Calculations on Si–O bond cleavage in SiF3-OHf(OH)3 (hafnium silicate cluster model) by HF with H3O⁺ in aqueous solution (associative mechanism, 3 additional explicit waters, preformed etchant complex at 1 mol/L) with PBE0-D3(BJ)/SMD//B3LYP-D4 (remark: this method missed its lab check; the metal has fewer neighbors than in many solids, so may react far more easily than its film; the metal may hold too few waters; forms with a further bridge, which can be much lower, were left out) yield a maximum Gibbs energy rise from the reactants or any minimum to a later transition state at 25 °C of 42.9 kJ mol⁻¹ and a log₁₀(k_TST/s⁻¹) per bond (25 °C, [preassociated etchant] = 1 M) of 5.3. Calculations on F⁻-induced Si–O bond scission in the SiO2 model cluster Si(OSiH3)F2-OSiH3 in water (2 additional explicit water molecules, 1 M etchant, associative pathway, not the lowest path found) with ωB97M-V/SMD//B3LYP-D4 (remark: this method missed its lab check; rough, as a constrained structure stands in for a saddle) yield a maximum Gibbs energy rise from the reactants or any minimum to a later transition state at 25 °C of 64.7 kJ mol⁻¹. Calculations on the aqueous cleavage of the Si-O bond of Si(CH3)2-O in the ring Si(CH3)2O(SiH2O)3 (a cluster model of a low-k organosilicate) by acid hydrolysis with H3O⁺ (3 further explicit waters, etchant at 1 mol/L, associative path) with r2SCAN-D4/SMD//B3LYP-D4 (remark: this method missed its lab check; probably too high, as the hydronium must stay beside the bond) yield a maximum Gibbs energy rise from the reactants or any minimum to a later transition state at 25 °C of 105.3 kJ mol⁻¹ and a log10 of the pseudo-first-order Eyring rate constant per bond in s⁻¹ at 25 °C and 1 mol/L etchant of -5.7. Calculations on the aqueous oxidation of the Si-Si bond of SiH(OSiH3)(SiH3)-SiH3 (a cluster model of silicon's native oxide) by H2O2 with F⁻ (multi-step oxidation pathway, 3 extra explicit waters, 1 mol L⁻¹ pre-associated etchant) with LC-ωPBE-D3(BJ)/SMD//B3LYP-D4 (remark: this method missed its lab check) yield a maximum Gibbs energy rise from the reactants or any minimum to a later transition state at 25 °C of 100.0 kJ mol⁻¹ and a log₁₀(k_TST/s⁻¹) per bond (25 °C, [preassociated etchant] = 1 M) of -4.7. Calculations on HF2⁻-induced splitting of the W–N bond in the oxidized tungsten nitride surface model WO2(OH)-NHWO2OH under aqueous conditions (microsolvated by 3 additional H2O, etchant at 1 M, associative route (new group binds the metal first), not the lowest identified) with ωB97M-V/SMD//B3LYP-D4 (remark: this method missed its lab check; the metal has fewer neighbors than in many solids, so may react far more easily than its film; the metal may hold too few waters; ωB97M-V's barriers on metals are below measured ones; forms with a further bridge, which can be much lower, were left out) yield a maximum Gibbs energy rise from the reactants or any minimum to a later transition state at 25 °C of 39.7 kJ mol⁻¹. With r2SCAN-D4/SMD//B3LYP-D4, we obtain for wet-chemical oxidation of the Ge-H bond in Ge(GeH3)3-H (cluster model for Ge) with an aqueous H2SO5 solution (concerted oxidation pathway, 3 extra explicit waters, 1 mol L⁻¹ pre-associated etchant) (remark: this method missed its lab check; B3LYP-D4 and ωB97M-V disagree, so the saddle may be misplaced; ωB97M-V's barriers for Ge and SiGe are far above those from measured etch rates) a maximum Gibbs energy rise from the reactants or any minimum to a later transition state at 25 °C of 55.2 kJ mol⁻¹ and a log₁₀(k_TST/s⁻¹) per bond (25 °C, [preassociated etchant] = 1 M) of 3.1. Calculations on aqueous Si-O scission with H2PO4⁻ as the etching species (Si(OSiH3)(OH)F-OSiH3 cluster for SiO2) (extra explicit waters: 3, etchant: 1 M, mechanism: associative) with r2SCAN-D4/SMD//B3LYP-D4 (remark: this method missed its lab check) yield a maximum Gibbs energy rise from the reactants or any minimum to a later transition state at 25 °C of 35.7 kJ mol⁻¹ and a log10 of the pseudo-first-order Eyring rate constant per bond in s⁻¹ at 25 °C and 1 mol/L etchant of 6.5. Calculations on the aqueous cleavage of the Si-H bond of SiH2(NH2)-H (a cluster model of hydrogen-rich nitride or polysilazane) by HF (3 further explicit waters, etchant at 1 mol/L, associative path) with PBE0-D3(BJ)/SMD//B3LYP-D4 (remark: this method missed its lab check; probably overstates the barrier, as another protonated group would leave first) yield a maximum Gibbs energy rise from the reactants or any minimum to a later transition state at 25 °C of 91.9 kJ mol⁻¹ and a log10 of the pseudo-first-order Eyring rate constant per bond in s⁻¹ at 25 °C and 1 mol/L etchant of -3.3. With PBE0-D3(BJ)/SMD//B3LYP-D4, we obtain for borosilicate glass B-O scission by OH⁻ (aqueous, cluster model B(OH)2-OSi(OH)3) (extra explicit waters: 4, etchant: 1 M, mechanism: associative) (remark: this method missed its lab check) a maximum Gibbs energy rise from the reactants or any minimum to a later transition state at 25 °C of 42.0 kJ mol⁻¹ and a log10 of the pseudo-first-order Eyring rate constant per bond in s⁻¹ at 25 °C and 1 mol/L etchant of 5.4. Calculations on aqueous-phase scission of the yttrium–oxygen bond in Y(OH)2(H2O)-OY(OH)2(H2O) (a molecular model for Y2O3) by H3PO4 (3 extra explicit H2O, [etchant] = 1 M, incoming ligand coordinates to the metal first) with LC-ωPBE-D3(BJ)/SMD//B3LYP-D4 (remark: this method missed its lab check; the metal has fewer neighbors than in many solids, so may react far more easily than its film; the metal may hold too few waters; ωB97M-V's barriers on metals are below measured ones; forms with a further bridge, which can be much lower, were left out) yield an effective activation Gibbs energy at 25 °C (maximum rise above the lowest preceding minimum, reactants and off-path minima included) of 50.2 kJ mol⁻¹ and a log10 of the pseudo-first-order Eyring rate constant per bond in s⁻¹ at 25 °C and 1 mol/L etchant of 4.0. Calculations on the aqueous cleavage of the Si-O bond of Si(OH)3-OPO(OH)2 (a cluster model of phosphosilicate glass) by HF with H3PO4 (3 extra explicit H2O, [preassociated etchant] = 1 M, associative alternative to the lowest-energy path found) with ωB97M-V/C-PCM//B3LYP-D4 (remark: this method missed its lab check) yield a maximum Gibbs energy rise from the reactants or any minimum to a later transition state at 25 °C of 61.3 kJ mol⁻¹. Calculations on the aqueous oxidation of the Si-H bond of Si(OSiH3)2(SiH3)-H (a cluster model of silicon's native oxide) by peracetic acid with HF (3 further explicit waters, etchant at 1 mol/L, its parts already together, multistep oxidation) with ωB97M-V/C-PCM//B3LYP-D4 (remark: this method missed its lab check) yield a maximum Gibbs energy rise from the reactants or any minimum to a later transition state at 25 °C of 112.6 kJ mol⁻¹ and a log₁₀(k_TST/s⁻¹) per bond (25 °C, [preassociated etchant] = 1 M) of -6.9. With LC-ωPBE-D3(BJ)/SMD//B3LYP-D4, we obtain for the aqueous cleavage of the Si-O bond of Si(OSiH3)2(O⁻)-OSiH3 (a cluster model of SiO2 in an alkali) by OH⁻ (extra explicit waters: 3, etchant: 1 M, mechanism: associative) (remark: this method missed its lab check; continuum solvation is poor at so high a charge) a maximum Gibbs energy rise from the reactants or any minimum to a later transition state at 25 °C of 81.6 kJ mol⁻¹ and a log10 of the pseudo-first-order Eyring rate constant per bond in s⁻¹ at 25 °C and 1 mol/L etchant of -1.5. With LC-ωPBE-D3(BJ)/SMD//B3LYP-D4, we obtain for aqueous Ge-Si scission with NH2O⁻ as the etching species (GeH2(OH)-SiH3 cluster for SiGe) (3 additional explicit water molecules, 1 M etchant, direct pathway without an adduct, not the lowest path found) (remark: this method missed its lab check; rough, as a constrained structure stands in for a saddle; ωB97M-V's barriers for Ge and SiGe are far above those from measured etch rates) a maximum Gibbs energy rise from the reactants or any minimum to a later transition state at 25 °C of 106.9 kJ mol⁻¹. Calculations on the Ge-Ge bond of the SiGe cluster model Ge(GeH3)(SiH3)(OH)-GeH3 undergoing oxidation by peroxyacetic acid in aqueous solution (concerted oxidation with 3 additional explicit waters, etchant concentration 1 mol L⁻¹) with LC-ωPBE-D3(BJ)/SMD//B3LYP-D4 (remark: this method missed its lab check; ωB97M-V's barriers for Ge and SiGe are far above those from measured etch rates) yield a maximum Gibbs energy rise from the reactants or any minimum to a later transition state at 25 °C of 140.3 kJ mol⁻¹ and a log10 of the pseudo-first-order Eyring rate constant per bond in s⁻¹ at 25 °C and 1 mol/L etchant of -11.8. With PBE0-D3(BJ)/SMD//B3LYP-D4, we obtain for the aqueous cleavage of the Si-N bond of SiCl(OH)2-NHSiH3 (a cluster model of nitride with leftover Cl) by F⁻ (3 further explicit waters, etchant at 1 mol/L, associative path) (remark: this method missed its lab check; ωB97M-V's Si-N barriers are far below those from measured etch rates) a maximum Gibbs energy rise from the reactants or any minimum to a later transition state at 25 °C of 70.1 kJ mol⁻¹ and a log10 of the pseudo-first-order Eyring rate constant per bond in s⁻¹ at 25 °C and 1 mol/L etchant of 0.5.